- the reaction RuF* → Ru* + F* on Al/Ru-terminated RuAl(110): harmonic transition-state theory on rev-vdW-DF2 (remark: this method missed its lab check on barriers; the saddle has no imaginary mode on a rigid slab) log10 of the forward rate constant in s⁻¹ (200 °C) 8.0, log10 of the forward rate constant in s⁻¹ (300 °C) 8.8, log10 of the forward rate constant in s⁻¹ (400 °C) 9.3, log10 of the backward rate constant in s⁻¹ (300 °C, per site at unit coverages) 10.9
- CHCHCCHCHCHO* + O* → CHCHCCHCHCO* + OH* on Rh(100): harmonic transition-state theory on r2SCAN+rVV10//rev-vdW-DF2 (remark: the same calculation in rev-vdW-DF2 missed its lab check on barriers) log10 of the forward rate constant in s⁻¹ (200 °C, per site at unit coverages) -0.1, log10 of the forward rate constant in s⁻¹ (300 °C, per site at unit coverages) 2.2, log10 of the forward rate constant in s⁻¹ (400 °C, per site at unit coverages) 3.8, log10 of the backward rate constant in s⁻¹ (300 °C, per site at unit coverages) -1.2
- dissociation of adsorbed SiH3SiH into adsorbed SiH3 and SiH on the (110) surface of tetragonal MoSi2, Mo/Si-terminated: harmonic transition-state theory on r2SCAN+rVV10//rev-vdW-DF2 (remark: the same calculation in rev-vdW-DF2 missed its lab check on barriers) log10 of the forward rate constant in s⁻¹ (200 °C) 6.0, log10 of the forward rate constant in s⁻¹ (300 °C) 7.3, log10 of the forward rate constant in s⁻¹ (400 °C) 8.2, log10 of the backward rate constant in s⁻¹ (300 °C, per site at unit coverages) 8.3
- reaction Ru(Me-amd)2(CO)2* → Ru(Me-amd)2(CO)* + CO* on Ru(10-15) precovered with 10.6 B per nm², 1.69 nm² cell, Me-amd: N,N'-dimethylacetamidinate: harmonic transition-state theory on RPBE//rev-vdW-DF2 (remark: the surface itself rearranges; a bond is so stretched that an adsorbate may be little more than its pieces; the barrier may be far too high, as the path may not begin at the reactant's lowest pose; the saddle has no imaginary mode on a rigid slab; the search may have missed a lower arrangement of the layer; may be too fast, as any rise to the separated fragments isn't counted) log10 of the forward rate constant in s⁻¹ (200 °C) 7.0, log10 of the forward rate constant in s⁻¹ (300 °C) 7.9, log10 of the forward rate constant in s⁻¹ (400 °C) 8.6
- the reaction AlBrI2* → AlBrI* + I* on Al-terminated D023-ZrAl3(110): harmonic transition-state theory on rev-vdW-DF2 (remark: this method missed its lab check on barriers; the saddle is mainly another motion than the bond's breaking) log10 of the forward rate constant in s⁻¹ (200 °C) 12.1, log10 of the forward rate constant in s⁻¹ (300 °C) 12.1, log10 of the forward rate constant in s⁻¹ (400 °C) 12.1, log10 of the backward rate constant in s⁻¹ (300 °C, per site at unit coverages) 10.4, log10 of the reaction probability per collision from the gas (300 °C) 0.0
- the reaction CuH* → Cu* + H* on Al/Cu-terminated η2-CuAl(001) (axes b < c < a): harmonic transition-state theory on r2SCAN+rVV10//rev-vdW-DF2 (remark: the same calculation in rev-vdW-DF2 missed its lab check on barriers) log10 of the forward rate constant in s⁻¹ (200 °C) 1.2, log10 of the forward rate constant in s⁻¹ (300 °C) 3.4, log10 of the forward rate constant in s⁻¹ (400 °C) 4.9, log10 of the backward rate constant in s⁻¹ (300 °C, per site at unit coverages) 9.6
- reaction RhCl3* → RhCl2* + Cl* on Si-terminated MnP-type RhSi(011) (axes b < a < c) precovered with 7.6 Cl per nm², in-plane cell area 1.58 nm²: harmonic transition-state theory on optB88-vdW//rev-vdW-DF2 (remark: the same calculation in rev-vdW-DF2 missed its lab check on clean surfaces' barriers; the layer rearranges into a higher form than its reference, and a lower one may exist; an adsorbed state may be short-lived; may be too fast, as any rise to the separated fragments isn't counted) log10 of the forward rate constant in s⁻¹ (200 °C) 10.8, log10 of the forward rate constant in s⁻¹ (300 °C) 11.1, log10 of the forward rate constant in s⁻¹ (400 °C) 11.4
- reaction AlH(CH3)2I* + Cu* → Al(CH3)2I* + CuH* on Al/Cu-terminated θ-CuAl2(101): harmonic transition-state theory on optB88-vdW//rev-vdW-DF2 (remark: the same calculation in rev-vdW-DF2 missed its lab check on barriers; a bond is so stretched that an adsorbate may be little more than its pieces; further bonds break past the saddle) log10 of the forward rate constant in s⁻¹ (200 °C, per site at unit coverages) 8.8, log10 of the forward rate constant in s⁻¹ (300 °C, per site at unit coverages) 9.6, log10 of the forward rate constant in s⁻¹ (400 °C, per site at unit coverages) 10.2
- reaction Al(iPr-amd)* → Al* + iPr-amd* on Al-terminated NiAl(100), iPr-amd: N,N'-diisopropylacetamidinate: harmonic transition-state theory on RPBE//rev-vdW-DF2 log10 of the forward rate constant in s⁻¹ (200 °C) 10.5, log10 of the forward rate constant in s⁻¹ (300 °C) 11.0, log10 of the forward rate constant in s⁻¹ (400 °C) 11.4, log10 of the backward rate constant in s⁻¹ (300 °C, per site at unit coverages) -0.4
- ZrF4* + SiH3* → ZrF3* + SiH3F* over Si-terminated ZrSi2(021), with the axes ordered c < a < b: harmonic transition-state theory on rev-vdW-DF2 (remark: this method missed its lab check on barriers; the saddle is only one stage's, and another may be higher; DFT didn't follow the whole path) log10 of the forward rate constant in s⁻¹ (200 °C, per site at unit coverages) -1.1, log10 of the forward rate constant in s⁻¹ (300 °C, per site at unit coverages) 1.4, log10 of the forward rate constant in s⁻¹ (400 °C, per site at unit coverages) 3.2, log10 of the backward rate constant in s⁻¹ (300 °C, per site at unit coverages) 7.9
- splitting of surface-bound HCHO into surface-bound CH2 and O on the molybdenum (110) surface already carrying 2.3 cyclopentadienyl ligands per square nanometer, in-plane cell area 1.75 nm²: harmonic transition-state theory on RPBE//rev-vdW-DF2 log10 of the forward rate constant in s⁻¹ (200 °C) 8.2, log10 of the forward rate constant in s⁻¹ (300 °C) 9.1, log10 of the forward rate constant in s⁻¹ (400 °C) 9.7, log10 of the backward rate constant in s⁻¹ (300 °C, per site at unit coverages) -4.5
- reaction Ti(CH3)2Cp2* → Ti(cyclo[CCHCHCHCH])(CH3)2(Cp)* + H* on Si-terminated C54-TiSi2(111) precovered with 13.2 H per nm², in-plane cell area 1.82 nm²: harmonic transition-state theory on optB88-vdW//rev-vdW-DF2 (remark: the same calculation in rev-vdW-DF2 missed its lab check on clean surfaces' barriers; the surface itself rearranges; the layer rearranges into a lower form than its reference; the layer has a lower arrangement that the search missed; counts from the reactant's rearranged layer; the top may be too high, as its layer is in a higher form than the reactant's; the search may have missed a lower arrangement of the layer; may include a further rebuilding of the surface; may be too fast, as any rise to the separated fragments isn't counted) log10 of the forward rate constant in s⁻¹ (200 °C) -4.8, log10 of the forward rate constant in s⁻¹ (300 °C) -1.9, log10 of the forward rate constant in s⁻¹ (400 °C) 0.2
- reaction Co(iPr-amd)2* → Co(CH3CH(CH2)NC(CH3)NCH(CH3)CH3)(iPr-amd)* + H* on Co/Si-terminated CoSi(100) precovered with 5.1 Cl per nm², 1.56 nm² cell, iPr-amd: N,N'-diisopropylacetamidinate: harmonic transition-state theory on r2SCAN+rVV10//rev-vdW-DF2 (remark: the same calculation in rev-vdW-DF2 missed its lab check on clean surfaces' barriers; the energy of spin polarization is rev-vdW-DF2's; includes a transfer of charge that depends on the cell, and is probably overstated; the surface itself rearranges; the layer rearranges into a higher form than its reference, and a lower one may exist; the slab's lower magnetic state isn't used; may be too fast, as any rise to the separated fragments isn't counted; may be off by tenths of an eV, from the treatment of spin; may be bound too weakly, as this method favours another spin) log10 of the forward rate constant in s⁻¹ (200 °C) -4.6, log10 of the forward rate constant in s⁻¹ (300 °C) -2.5, log10 of the forward rate constant in s⁻¹ (400 °C) -1.0
- the reaction Si2H6* → 2 SiH3* on Si-terminated TaSi2(10-12) precovered with 15.7 F per nm², 1.53 nm² cell: harmonic transition-state theory on optB88-vdW//rev-vdW-DF2 (remark: the same calculation in rev-vdW-DF2 missed its lab check on clean surfaces' barriers; the surface itself rearranges; the layer rearranges into a lower form than its reference; it may split as it lands; the layer has a lower arrangement that the search missed; the barrier may be too high, as the path starts above the reactants' lowest state; counts from the reactant's rearranged layer; the top may be too high, as its layer is in a higher form than the reactant's; the search may have missed a lower arrangement of the layer; may include a further rebuilding of the surface; a lower path, on which other bonds change too, may exist) log10 of the forward rate constant in s⁻¹ (200 °C) -7.1, log10 of the forward rate constant in s⁻¹ (300 °C) -3.8, log10 of the forward rate constant in s⁻¹ (400 °C) -1.5
- CH3CH(CH3)OH(ad) → CH3C(CH3)OH(ad) + H(ad) on EtCp/Ir(111) (EtCp precoverage 1.9 × 10¹⁴ cm⁻²), in-plane cell area 1.61 nm²: harmonic transition-state theory on RPBE//rev-vdW-DF2 (remark: may be too fast, as any rise to the separated fragments isn't counted) log10 of the forward rate constant in s⁻¹ (200 °C) 3.5, log10 of the forward rate constant in s⁻¹ (300 °C) 5.1, log10 of the forward rate constant in s⁻¹ (400 °C) 6.3
- reaction Hf(N(CH3)2)3(NH2)* → Hf(N(CH3)2)3(NH)* + H* on Hf/N-terminated HfN(100): harmonic transition-state theory on r2SCAN+rVV10//rev-vdW-DF2 (remark: the same calculation in rev-vdW-DF2 missed its lab check on barriers) log10 of the forward rate constant in s⁻¹ (200 °C) 1.3, log10 of the forward rate constant in s⁻¹ (300 °C) 3.4, log10 of the forward rate constant in s⁻¹ (400 °C) 4.9, log10 of the backward rate constant in s⁻¹ (300 °C, per site at unit coverages) -4.7
- reaction Ni(Me-amd)2* → Ni(CH3NC(CH3)NCH2)(Me-amd)* + H* on Ni/Si-terminated NiSi(111) precovered with 3.9 I per nm², 1.54 nm² cell, Me-amd: N,N'-dimethylacetamidinate: harmonic transition-state theory on r2SCAN+rVV10//rev-vdW-DF2 (remark: the same calculation in rev-vdW-DF2 missed its lab check on clean surfaces' barriers; the surface itself rearranges; the layer rearranges into a higher form than its reference, and a lower one may exist; an adsorbed state may be short-lived; it may split as it lands; the barrier may be far too high, as the path may not begin at the reactant's lowest pose; may be too fast, as any rise to the separated fragments isn't counted) log10 of the forward rate constant in s⁻¹ (200 °C) 0.5, log10 of the forward rate constant in s⁻¹ (300 °C) 2.6, log10 of the forward rate constant in s⁻¹ (400 °C) 4.0
- the reaction PtF6* + B* → PtF5* + BF* on Pt(111): harmonic transition-state theory on r2SCAN+rVV10//rev-vdW-DF2 (remark: the same calculation in rev-vdW-DF2 missed its lab check on barriers) log10 of the forward rate constant in s⁻¹ (200 °C, per site at unit coverages) 7.3, log10 of the forward rate constant in s⁻¹ (300 °C, per site at unit coverages) 8.2, log10 of the forward rate constant in s⁻¹ (400 °C, per site at unit coverages) 8.9, log10 of the backward rate constant in s⁻¹ (300 °C, per site at unit coverages) -18.3
- SiH2Cl2* → SiH2Cl* + Cl* on Si-terminated Mo3Si(110) with 8.9 Si/nm² preadsorbed, in-plane cell area 1.35 nm²: harmonic transition-state theory on optB88-vdW//rev-vdW-DF2 (remark: the same calculation in rev-vdW-DF2 missed its lab check on clean surfaces' barriers) log10 of the forward rate constant in s⁻¹ (200 °C) 4.6, log10 of the forward rate constant in s⁻¹ (300 °C) 5.8, log10 of the forward rate constant in s⁻¹ (400 °C) 6.7, log10 of the backward rate constant in s⁻¹ (300 °C, per site at unit coverages) 0.9, log10 of the reaction probability per collision from the gas (300 °C) -5.3
- reaction Ni(CO)4* → Ni(CO)3* + CO* on Ni-terminated δ-Ni2Si(100) (axes b < a < c) precovered with 22.9 Ni per nm², in-plane cell area 1.05 nm²: harmonic transition-state theory on rev-vdW-DF2 (remark: this method missed its lab check on clean surfaces' barriers; it may split as it lands; may be too fast, as any rise to the separated fragments isn't counted) log10 of the forward rate constant in s⁻¹ (200 °C) 12.6, log10 of the forward rate constant in s⁻¹ (300 °C) 12.6, log10 of the forward rate constant in s⁻¹ (400 °C) 12.6
- *SiH2Br → *SiHBr + *H on Mo5Si3(110) (Si-terminated): harmonic transition-state theory on optB88-vdW//rev-vdW-DF2 (remark: the same calculation in rev-vdW-DF2 missed its lab check on barriers) log10 of the forward rate constant in s⁻¹ (200 °C) 5.7, log10 of the forward rate constant in s⁻¹ (300 °C) 7.0, log10 of the forward rate constant in s⁻¹ (400 °C) 8.0, log10 of the backward rate constant in s⁻¹ (300 °C, per site at unit coverages) 5.9
- elementary step NbCl5* → NbCl4* + Cl* on NbSi2(10-12) (Si termination) with N(CH3)2 pre-adsorbed at 3.3 per nm², in-plane cell area 1.53 nm²: harmonic transition-state theory on r2SCAN+rVV10//rev-vdW-DF2 (remark: the same calculation in rev-vdW-DF2 missed its lab check on clean surfaces' barriers; the layer rearranges into a higher form than its reference, and a lower one may exist; the saddle has no imaginary mode on a rigid slab; the surface itself rearranges; the search may have missed a lower arrangement of the layer; may be too fast, as any rise to the separated fragments isn't counted) log10 of the forward rate constant in s⁻¹ (200 °C) 10.8, log10 of the forward rate constant in s⁻¹ (300 °C) 11.1, log10 of the forward rate constant in s⁻¹ (400 °C) 11.3
- elementary step SiH3Cl* → SiH2Cl* + H* on CoSi2(111) (Si termination) with PF3 pre-adsorbed at 1.8 per nm², in-plane cell area 1.12 nm²: harmonic transition-state theory on r2SCAN+rVV10//rev-vdW-DF2 (remark: the same calculation in rev-vdW-DF2 missed its lab check on clean surfaces' barriers; the saddle is mainly another motion than the bond's breaking; DFT didn't follow the whole path) log10 of the forward rate constant in s⁻¹ (200 °C) 8.3, log10 of the forward rate constant in s⁻¹ (300 °C) 9.1, log10 of the forward rate constant in s⁻¹ (400 °C) 9.7, log10 of the backward rate constant in s⁻¹ (300 °C, per site at unit coverages) -0.4
- scission of surface-bound Co(CO)2(NO) into surface-bound Co(CO)(NO) and CO on Co(0001): harmonic transition-state theory on rev-vdW-DF2 (remark: this method missed its lab check on barriers; a ligand is bound by another atom than usual) log10 of the forward rate constant in s⁻¹ (400 °C) 10.3